HSE06 run on Sn2ScLa9 (space group P4/mmm), aluminum incorporated on the tin sublattice, 1 in 4 finished: density of states within about 0.4 eV of the Fermi energy = 1.052 states/eV per atom
EAM (force field) run on Pt2AuCu (space group P63/mmc) finished: lowest optical phonon frequency at Γ (imaginary shown as negative) = 24.94 1/cm
PBEsol run on Sr2CdO3 (space group P-3m1), (10-10) surface, 6.1 Å film (remark: doubtful: the cells may differ in a second way, such as a distortion that only some of them made, so their differences needn't come from the stated change) finished: E_surf = 1.14 J/m²
HSE06 run on AgYS2 (space group P2/m) finished: formation energy = -1.55 eV/atom
r²SCAN run on Hf5Te4 (space group I4/m), (101)-oriented surface, 10.5 Å film finished: work function φ = 3.66 eV
r²SCAN run on InLaSr2Te4 (space group P2/m), neutral missing strontium atom (site 1 of 2), 32-atom cell, from the pure elements finished: energy of formation = 4.22 eV
HSE06 run on Fe2Sr2BaO6 (space group I4/mmm), (101)-oriented surface, 7.6 Å film (remark: not the ground state) finished: theoretical band-gap energy = 2.06 eV
HSE06 run on Li2CuRhO4 (space group P2/m), Al substituting for Cu, 1 in 4 finished: density of states within about 0.4 eV of the Fermi energy = 0.028 states/eV per atom, spin polarisation near the Fermi level = -74.36 %, net spin magnetic moment per cell = 4 Bohr magnetons, largest local spin magnetic moment μ_spin = 0.737 Bohr magnetons
rev-vdW-DF2 run on L11 CuPt (space group R-3m) finished: density of states within about 0.4 eV of the Fermi energy = 0.575 states/eV per atom
r2SCAN+rVV10 run on GeSb4STe6 (space group P-3m1), titanium incorporated on the antimony sublattice (next to 6 Te), 1 in 16 (remark: doubtful: the run may have ended in a false, metastable or unconverged electronic or spin state) finished: ΔE_sub = -1.40 eV
HSE06 run on chalcopyrite MgGeP2, yttrium incorporated on the magnesium sublattice, 1 in 8 finished: ΔE_sub = 0.37 eV
MS-PBEl run on Ni4Ti3 (space group R-3), beryllium incorporated on the nickel sublattice (14-fold site), 1 in 16 finished: ΔE_sub = 0.39 eV
TASK run on Mo6Nb (space group R-3m) finished: density of states within about 0.2 eV of the Fermi energy = 0.468 states/eV per atom
HSE06 run on Bi2Sb4S4Te5, germanium incorporated on the bismuth sublattice (next to 2 S and 4 Te) in a sheet, 1 in 4 (remark: doubtful) finished: ionization energy = 5.38 eV
r2SCAN+D3(BJ) run on NiTa2S6 (space group C2/m) finished: density of states within about 0.2 eV of the Fermi energy = 0.121 states/eV per atom
HSE06 run on FeCo3Ni2 (space group P3m1) finished: theoretical band-gap energy = 0.00 eV